Formula	Symmetry	System	Method	Remark	Result
otherwise clean GaP(110)	-	reaction SiH3* → SiH2* + H* (decomposition of an adsorbed fragment; the group's H moves to a surface Ga atom that is two bonds from its site, and its Si atom bonds to a surface P atom that is three or more bonds from its site) at two bonded surface atoms (Ga-SiH3 and P-H), 1.25 nm² cell	r²SCAN+rVV10	-	zero-point correction to the activation barrier -0.05 eV; zero-point correction to the reaction energy 0.00 eV
C	Fd-3m	Ni on C's site, charge -2, spin 1, about C3v symmetry, nucleus: C with 4 C at 1.48 to 1.55 Å, 2.63 Å from the atom with the most spin, mean of 3 alike	r²SCAN on HSE06 geometries	-	net spin on the atom (in its Voronoi cell) -0.005 electrons
the reaction Ir(EtCp)(cod)* + O* → Ir(cyclo[CCH2CH2CHCHCH2CH2CH])(EtCp)* + OH* on Ir(111) precovered with 5.0 O per nm²	-	1.61 nm² cell, cod: 1,5-cyclooctadiene	harmonic transition-state theory on r²SCAN+rVV10//rev-vdW-DF2	the same calculation in rev-vdW-DF2 missed its lab check on clean surfaces' barriers; a lower path, on which other bonds change too, may exist; only an estimate, as no saddle converged; may be too fast, as any rise to the separated fragments isn't counted	log10 of the forward rate constant in s⁻¹ (200 °C, per site at unit coverages) 4.9; log10 of the forward rate constant in s⁻¹ (300 °C, per site at unit coverages) 6.2; log10 of the forward rate constant in s⁻¹ (400 °C, per site at unit coverages) 7.2
amorphous ternary oxide containing indium and gallium in a mole ratio of 1 to 2	-	O atom (bonded to 2 In and 2 Ga; 3.85 Å from the defect) at interstitial H (charge -1; as H on metal; nearest metals Ga at 1.7 Å, In at 1.9 Å, Ga at 3.1 Å, Ga at 3.2 Å and In at 3.2 Å)	DFT (r2SCAN)	such values missed their lab check; a learned potential made the glass; usually not the lowest form at this charge; includes a lasting rearrangement of the glass	quadrupole coupling C_Q of ¹⁷O -1.19 MHz; field-gradient asymmetry η 0.78
amorphous ZrSiO4	-	reaction Si-O + NH3 → Si-NH2 + H-O of one molecule with one Si-O bond, at the bond with the lowest transition state found	rev-vdW-DF2 on r²SCAN+rVV10 geometries	barely checked against measurements; a learned potential made the glass; probably about 0.2 eV too low, to judge by coupled cluster on molecules; the search is unsure in glasses with a metal; a higher saddle may lie on the way; includes the molecule's move from another atom, where it may react more easily	activation barrier (from the molecule's lowest state beside the bond) 1.28 eV
an extra Ir atom in amorphous Al2SiO5	-	charge +1, Fermi level at mid-gap, mean over cells' lowest sites	r²SCAN+rVV10 on r²SCAN geometries	not checked against measurements; a learned potential made the glass	solution energy (against bulk Ir) 4.04 eV; solution energy (against a free Ir atom) -3.53 eV
IrO2	P42/mnm	Sn on Ir's site, rich limits set by the pure elements or spontaneous vacancies, ignoring other compounds	optB86b-vdW on r²SCAN geometries	not checked against measurements	solution energy (Ir-rich, Sn from bulk Sn) -1.92 eV; solution energy (O-rich, Sn from bulk Sn) -4.76 eV
(2×1)-reconstructed germanium (100) surface with one chlorine atom bonded to each dimer atom	-	one impact of a neutral 25 eV Ar atom, along the normal, straight-in line passing 0.90 Å from Cl (z = +2.0 Å) and 0.65 Å from Ge (z = 0), z from the top, slab at 0 K, depth convention positive below the host's highest atom	r²SCAN molecular dynamics	one trajectory, not a mean	gain in potential energy (at 221.8 fs) 12.61 eV; gain in potential energy (at 515.8 fs) 8.82 eV
gallium(III) nitride	-	Al incorporated on the Ga sublattice complexed with Ca incorporated on the Ga sublattice (Al_{Ga}–Ca_{Ga}), charge +1, spin 1, about C1 symmetry, nucleus: Ga with 4 N at 1.92 to 1.96 Å, 4.05 Å from the atom with the most spin	hybrid DFT (HSE06)	-	quadrupole coupling eQVzz/h of ⁶⁹Ga 21.0 MHz; field-gradient asymmetry η 0.43; net spin on the atom (in its Voronoi cell) -0.008 electrons; net s spin on the atom (in its PAW sphere) -0.006 electrons; net p spin on the atom (in its PAW sphere) -0.011 electrons; net d spin on the atom (in its PAW sphere) 0.008 electrons
the reaction CH3CH2OH* → CH3CHOH* + H* on Ru(0001) precovered with 1.3 dmbd per nm²	-	1.59 nm² cell, dmbd: 2,3-dimethylbutadiene	harmonic transition-state theory on r²SCAN+rVV10//rev-vdW-DF2	the same calculation in rev-vdW-DF2 missed its lab check on clean surfaces' barriers; any barrier to entering the layer is left out	log10 of the reaction probability per collision from the gas (300 °C, if the layer doesn't block it) -2.0
Si_3≡B configuration, B substituting for the dangling-bond C, near the Al2O3/4H-SiC(0001) interface	-	1.1 Å into the 4H-SiC from its (000-1) carbon-face interface with Al2O3 (interface 2)	HISS	one site in one model; the same calculation in HSE06 missed its lab check	transition level above valence band of 4H-SiC (+1/0) 0.25 eV; transition level above valence band of 4H-SiC (0/-1) 2.26 eV; transition level above valence band of 4H-SiC (-1/-2) 3.10 eV
amorphous ternary oxide containing gallium and zinc in a mole ratio of 1 to 2	-	Zn atom (bonded to 4 O at 1.91 to 2.03 Å), defect-free, melt-quenched sample 7	r²SCAN with semicore states	such values missed their lab check; a learned potential made the glass; the sign means little, as η is near 1	quadrupole coupling C_Q of ⁶⁷Zn 21.6 MHz